{"compound": "γ-Ge3N4", "space_group": "Fd-3m", "system": "O substituting for N, 1 in 16", "method": "PBE+D3(BJ)", "remark": "doubtful: it includes the strain energy of another functional's geometry", "energy of substitution [eV]": -1.18}
{"compound": "β-CuI", "space_group": "P63mc", "system": "Cd substitutional on Cu, on 1 of 18 sublattice sites", "method": "DFT (PBEsol)", "energy of substitution [eV]": 0.94}
{"compound": "β-PdCu", "system": "Co substitutional on Cu, on 1 of 16 sublattice sites", "method": "PET-OMat-S (machine-learned potential)", "energy of substitution [eV]": 0.56}
{"compound": "rhombohedral Cd6SSe5", "space_group": "R3", "system": "Au substitutional on Cd (site 3 of 4), on 1 of 12 sublattice sites", "method": "DFT (r2SCAN)", "energy of substitution [eV]": 2.49}
{"compound": "InGa5N6", "space_group": "P3m1", "system": "C substituting for N (site 1 of 6), 1 in 18", "method": "MACE-MPA-0 (machine-learned potential)", "energy of substitution [eV]": 2.63}
{"compound": "C54-TiSi2", "system": "Hf substitutional on Ti, on 1 of 12 sublattice sites", "method": "DFT (r2SCAN)", "remark": "doubtful: it includes the strain energy of another functional's geometry", "energy of substitution [eV]": 0.36}
{"compound": "tetragonal La2CuAl7", "space_group": "P4mm", "system": "Ag substitutional on Cu, on 1 of 4 sublattice sites", "method": "DFT (PBEsol)", "energy of substitution [eV]": 0.14}
{"compound": "SiS2", "system": "In substituting for Si in a sheet, 1 in 8", "method": "PBE+D3", "remark": "doubtful: it includes the strain energy of another functional's geometry", "energy of substitution [eV]": 1.85}
{"compound": "monoclinic Hf2Zr3NbN6", "space_group": "P2/m", "system": "O substitutional on N (next to 1 Hf, 1 Nb and 4 Zr), on 1 of 12 sublattice sites", "method": "SevenNet-l3i5 (machine-learned potential)", "energy of substitution [eV]": -1.19}
{"compound": "tetragonal RhO2", "space_group": "P42/mnm", "system": "F substitutional on O, on 1 of 16 sublattice sites", "method": "SevenNet-l3i5 (machine-learned potential)", "energy of substitution [eV]": -1.39}
{"compound": "GeBi2Sb2Te7", "space_group": "P3m1", "system": "Cl substituting for Te (site 2 of 7), 1 in 21", "method": "MACE-MPA-0 (machine-learned potential)", "remark": "doubtful: it includes the strain energy of another functional's geometry", "energy of substitution [eV]": -0.68}
{"compound": "4H-SnS2", "system": "Cl substitutional on S (site 2 of 2), on 1 of 16 sublattice sites", "method": "DFT-LDA", "remark": "doubtful: it includes the strain energy of another functional's geometry", "energy of substitution [eV]": -0.43}
{"compound": "rhombohedral PtCuAl4", "space_group": "R-3m", "system": "Cd substitutional on Al (4-fold site), on 1 of 16 sublattice sites", "method": "r²SCAN+D3(BJ)", "energy of substitution [eV]": 1.28}
{"compound": "GeSi5", "space_group": "P-3m1", "system": "C substituting for Ge, 1 in 6", "method": "TPSS", "remark": "doubtful: it includes the strain energy of another functional's geometry", "energy of substitution [eV]": 0.92}
{"compound": "Cd2HgSTe2", "space_group": "P3m1", "system": "Br substituting for Te (next to 1 Cd and 3 Hg), 1 in 8", "method": "DFT (r2SCAN)", "energy of substitution [eV]": 0.00}
{"compound": "In2Ga2AlSb5", "space_group": "Cm", "system": "Hg substituting for In (site 2 of 2), 1 in 6", "method": "DFT (PBE)", "energy of substitution [eV]": 0.67}
{"compound": "KLaRu2O6", "space_group": "Amm2", "system": "Sb substituting for Ru, 1 in 6", "method": "DFT (PBE)", "remark": "doubtful: it includes the strain energy of another functional's geometry", "energy of substitution [eV]": -1.23}
{"compound": "tetragonal SrAuSi3", "space_group": "I4mm", "system": "In substitutional on Au, on 1 of 5 sublattice sites", "method": "DFT (r2SCAN)", "remark": "doubtful: it includes the strain energy of another functional's geometry", "energy of substitution [eV]": 1.58}
{"compound": "monoclinic In2Al3As4Sb", "space_group": "Cm", "system": "Si substitutional on As (site 4 of 4), on 1 of 12 sublattice sites", "method": "DFT (PBE)", "remark": "doubtful", "energy of substitution [eV]": 1.50}
{"compound": "rhombohedral InAl2BSb4", "space_group": "R3m", "system": "Be substitutional on B, on 1 of 4 sublattice sites", "method": "DFT (r2SCAN)", "energy of substitution [eV]": -1.77}
{"compound": "rhombohedral ordered ZnS0.5Te0.5", "space_group": "R3m", "system": "Al substitutional on Zn (next to 3 S and 1 Te), on 1 of 14 sublattice sites", "method": "DFT (PBEsol)", "energy of substitution [eV]": 0.71}
{"compound": "tetragonal CsO2", "space_group": "I4/mmm", "system": "Ba substitutional on Cs, on 1 of 8 sublattice sites", "method": "rSCAN", "remark": "doubtful: it includes the strain energy of another functional's geometry", "energy of substitution [eV]": -3.73}
{"compound": "rhombohedral YSc4N5", "space_group": "R-3m", "system": "Si substitutional on N (site 2 of 3), on 1 of 15 sublattice sites", "method": "DFT (PBEsol)", "remark": "doubtful: it includes the strain energy of another functional's geometry", "energy of substitution [eV]": 6.21}
{"compound": "orthorhombic ordered ZnS0.5Se0.5", "space_group": "Pmn21", "system": "Br substitutional on S, on 1 of 8 sublattice sites", "method": "SevenNet-0+D3(BJ) (machine-learned potential)", "energy of substitution [eV]": 0.31}
{"compound": "trigonal ordered Hg0.5Zn0.5S", "space_group": "P3m1", "system": "In substitutional on Hg (site 2 of 3), on 1 of 9 sublattice sites", "method": "DFT (PBE)", "remark": "doubtful", "energy of substitution [eV]": -0.45}
{"compound": "orthorhombic ordered Sn0.75Ge0.25O2", "space_group": "Immm", "system": "Ga substitutional on Sn (site 1 of 2), on 1 of 6 sublattice sites", "method": "MACE-MPA-0 (machine-learned potential)", "energy of substitution [eV]": 0.78}
{"compound": "monoclinic LiNaAg2O2", "space_group": "C2/c", "system": "Co substitutional on Li, on 1 of 4 sublattice sites", "method": "PBE+rVV10L", "remark": "doubtful: it includes the strain energy of another functional's geometry", "energy of substitution [eV]": 3.10}
{"compound": "rhombohedral ordered CdS0.5Se0.5", "space_group": "R3m", "system": "N substitutional on S, on 1 of 7 sublattice sites", "method": "SevenNet-0 (machine-learned potential)", "energy of substitution [eV]": 3.23}
{"compound": "kyanite (Al2SiO5)", "system": "Pb substitutional on Al (site 3 of 4), on 1 of 8 sublattice sites", "method": "MACE-MPA-0+D3(BJ) (machine-learned potential)", "energy of substitution [eV]": 7.60}
{"compound": "rhombohedral MgSiTe3", "space_group": "R3m", "system": "Bi substitutional on Si, on 1 of 7 sublattice sites", "method": "DFT-LDA", "remark": "doubtful: it includes the strain energy of another functional's geometry", "energy of substitution [eV]": -0.04}
{"compound": "hexagonal GaAl2N3", "space_group": "P63mc", "system": "Sn substitutional on Ga, on 1 of 8 sublattice sites", "method": "DFT (PBE)", "energy of substitution [eV]": 3.49}
{"compound": "rocksalt CdS", "space_group": "Fm-3m", "system": "In substitutional on Cd, on 1 of 16 sublattice sites", "method": "DFT (PBEsol)", "energy of substitution [eV]": -0.25}